First-principles data

Mo(C6H6)2 adsorbed on the Mo(110) surface precovered with 9.1 × 10^14 O atoms/cm², 1.75 nm² cell | optB88-vdW//rev-vdW-DF2 (remark: the same calculation in rev-vdW-DF2 missed its lab check on clean surfaces) | chemisorption or physisorption energy (negative if bound) -1.70 eV | E_ads − E_ads(clean surface), positive if weaker 0.19 eV
vacant N site near the boundary between SiO2 and GaN(1-100), 1.8 Å into the GaN from interface 2, at a site bonded to 4 Ga | HSE06 (remark: one site in one model; one charge is only metastable; the defect moves or rebonds away from this site; this method missed its lab check) | +1/0 CTL relative to the GaN VBM 4.16 eV | distance below the GaN CBM of the Fermi level at which charge states +1 and 0 have equal formation energy -0.95 eV | E(+1/0) − EV, with EV of amorphous SiO2 5.43 eV | E_CBM(a-SiO2) − ε(+1/0) 2.04 eV | +1/-1 CTL relative to the GaN VBM 3.65 eV | distance below the GaN CBM of the Fermi level at which charge states +1 and -1 have equal formation energy -0.44 eV
hydrogen interstitial defect in amorphous In-Ga-Zn oxide of metal composition In:Ga:Zn = 1:1:2, 162-atom sample no. 8 | r²SCAN (remark: a learned potential made the glass; not checked against measurements; the RPA puts such levels lower in energy; the trap may ionise in a larger cell) | E_CBM − ε(+1/-1), each charge state in its own ground-state site -0.50 eV
CFI2⁻ + Br dissociation channel of electron attachment to an isolated CFBrI2 molecule | B2GP-PLYP-D3(BJ)//ωB97X-D3(BJ) (remark: not checked against measurements) | thermochemical threshold at 0 K 0.02 eV
aqueous cleavage of the Si-O bond of Si(OH)F2-OSiH3 (a cluster model of SiO2) by water (helped by acetic acid), 3 further explicit waters, etchant at 1 mol/L, associative path | PBE0-D3(BJ)/SMD//B3LYP-D4 (remark: this method missed its lab check) | Gibbs free energy barrier at 25 °C (largest rise from the reactants or any preceding minimum) 40.8 kJ mol⁻¹ | per-bond log10 TST rate (rate in s⁻¹) for 1 M etchant at T = 25 °C 5.6
dissociative ionization of gaseous TaCl2(NH2) into TaCl(NH2) + Cl⁺ + 2 e⁻ by electron impact | PBE0-D3(BJ)//ωB97X-D3(BJ) (remark: not checked against measurements; a ground state's spin is unsure) | thermochemical threshold at 0 K 17.92 eV
polar orthorhombic ZrO2 (Pca21) with clustered Ge dopants on 12.5% of the cation sites, stress-free, Zr28Ge4O64 cell, single domain, axis 1 the long one and 3 along the polarization as counted from fluorite | HSE06 (remark: not checked against measurements) | piezoelectric strain coefficient d33,f of a laterally clamped film, along c -5.16 pm/V
c-Si, substitutional N impurity (NSi) | DD-RSH-CAM | N–Si nearest-neighbour bond length for charge 0 1.86 Å | off-centre displacement of the N atom at charge 0 0.45 Å | N–Si nearest-neighbour bond length for charge -1 1.84 Å | off-centre displacement of the N atom at charge -1 0.56 Å
Ir(111) with adsorbed NH3 | r²SCAN+rVV10//rev-vdW-DF2 (remark: the same calculation in rev-vdW-DF2 missed its lab check on binding energies) | adsorption free energy in the harmonic approximation at 200 °C and 10 Pa -0.31 eV | adsorption free energy in the harmonic approximation at 300 °C and 10 Pa -0.09 eV | adsorption free energy in the harmonic approximation at 400 °C and 10 Pa 0.13 eV
reaction SiBr2I2(g) + e⁻ → SiBr2I⁺(g) + I(g) + 2e⁻ | PBE0-D3(BJ)//ωB97X-D3(BJ) (remark: not checked against measurements) | thermochemical threshold at 0 K 10.41 eV
WC (space group P-6m2), Na migration by the interstitial mechanism | r²SCAN | Bader atomic charge of sodium in the transition-state configuration 0.74 e | local magnetic moment on Na in the transition state 0.0 μB | V_rel (saddle point) 14.4 Å³ | minimum Na-W distance at the transition state 2.05 Å | minimum Na-C distance at the transition state 2.24 Å
Cu(111) (bare) versus SiOCH, represented by methylated amorphous SiO2 with 2.8 Si–CH3 and 1.4 OH per nm², initial uptake of pentakis(dimethylamido)tantalum after the inhibitor acetic acid (100 Pa; a layer with a one-molecule gap in each cell wherever it stays, which leaves SiOCH with none), precursor at 10 Pa | transition-state theory on rev-vdW-DF2//r²SCAN+rVV10 (no better than guessing on published processes) (remark: this method missed its lab check on sticking probabilities; first steps on ideal surfaces, not a film's selectivity; one patch of a glass that a learned potential made; the slab may have a lower form; this approach missed its lab check on selectivity; uptake on Cu(111) is rough) | decadic logarithm of the uptake rate ratio r(Cu(111))/r(SiOCH) at 350 °C -2.2
adsorbate-free CoSi2 (111) facet ending in a Si–Co–Si sandwich, etch step CCl4(g) → CCl3 (near the surface, with no covalent bond to it) + Cl (on 1 Co and 1 Si) (CCl4 breaking its C-Cl bond), 1.10 nm² cell | transition-state theory on r²SCAN+rVV10 (remark: not checked against measurements; the path was followed in a higher electronic state) | log10(rate/s⁻¹) per free site, from the gas at 1 Torr and 250 °C 4.0 | log10(rate/s⁻¹) per free site, from the gas at 1 Torr and 600 °C 3.4 | log10 of the surface reaction rate constant in s⁻¹ at 25 °C, from the adsorbed state 10.2 | log10 of the surface reaction rate constant in s⁻¹ at 250 °C, from the adsorbed state 11.1 | log10 of the surface reaction rate constant in s⁻¹ at 600 °C, from the adsorbed state 11.6
gas-phase abstraction MoH2Cp2 + CH3 → MoHCp2 + CH4 | ωB97X-D3(BJ) | ΔS of reaction at 1 bar and 298 K 1.3 J/(mol K) | ZPE correction to ΔH_rxn 14.2 kJ mol⁻¹
aqueous oxidation of the Si-Ge bond of Si(GeH3)(OH)2-GeH3 (a cluster model of SiGe) by peracetic acid with HF, 3 further explicit waters, etchant at 1 mol/L, its parts already together, multistep oxidation | PBE0-D3(BJ)/SMD//B3LYP-D4 (remark: this method missed its lab check; ωB97M-V's barriers for Ge and SiGe are far above those from measured etch rates) | Gibbs free energy barrier at 25 °C (largest rise from the reactants or any preceding minimum) 69.9 kJ mol⁻¹ | log10 of the pseudo-first-order Eyring rate constant per bond in s⁻¹ at 25 °C and 1 mol/L preassociated etchant 0.5
Zr(NMe2)4 adsorbed on amorphous SiO2 with 4.1 OH per nm², coverage 0.69 per nm², intact | r²SCAN+rVV10 (remark: one small patch, and a learned potential made the glass; the surface is metastable, as it has a lower form; at best metastable, as a reacted form is lower in r2SCAN+rVV10) | E_def,surf 1.92 eV | deformation energy of the adsorbate 0.96 eV | interaction energy of adsorbate and substrate frozen in their adsorbed geometries -3.99 eV | non-local van der Waals contribution to the adsorption energy -0.81 eV